Simulation summary

With r2SCAN, we obtain for TaW$_{7}$ (space group No. 115) a density of states within about 0.4 eV of the Fermi energy of 0.476 states/eV per atom. With r2SCAN, we obtain for a neutral Ge vacancy (4-fold site) in La2Pd4InGe3 (space group P-4m2) (30-atom cell) a density of states within about 0.4 eV of the Fermi energy of 0.625 states/eV per atom. With BEEF-vdW, we obtain for SmRh$_{2}$ (space group No. 227) a density of states within about 0.4 eV of the Fermi energy of 2.656 states/eV per atom, a spin polarization near the Fermi level of 74.92 % and a maximum local spin moment of 5.429 Bohr magnetons. Experiment gives MnB2 (P6/mmm) an ordered moment of 2.6 μB (for Mn, 77 K). With GAM, we obtain for AlB2-type MnB2 (space group P6/mmm) (remark: doubtful: it relaxed to a cell whose proportions differ from the given one's by over 8%) a density of states within about 0.4 eV of the Fermi energy of 0.189 states/eV per atom and a maximum local spin moment of 2.299 Bohr magnetons. Calculations on Lu$_{4}$Te$_{2}$SeS (space group No. 10) with SOGGA yield a density of states within about 0.4 eV of the Fermi energy of 0.370 states/eV per atom. Calculations on cobalt-site gold in CoPtGe$_{2}$ (space group No. 11) (substituted fraction x = 1/8) with r2SCAN+rVV10 yield a density of states within about 0.4 eV of the Fermi energy of 0.294 states/eV per atom. With PBEsol, we obtain for C substituting for N in La6Sn2NO (space group Fm-3m) (1 in 4) a density of states within about 0.4 eV of the Fermi energy of 0.709 states/eV per atom. With LDA, we obtain for a neutral vacancy on the oxygen sublattice (site 3 of 3) in La$_{3}$InO$_{3}$ (space group No. 12) (28-atom supercell) (remark: doubtful) a density of states within about 0.4 eV of the Fermi energy of 0.363 states/eV per atom.